With PBE0, we obtain for O8Si2SnTi in Pmmm (remark: doubtful: it includes the strain energy of another functional's geometry) an enthalpy of mixing ΔH_mix from the Pmmm end members TiSiO4 and SnSiO4 of 14.92 meV/atom.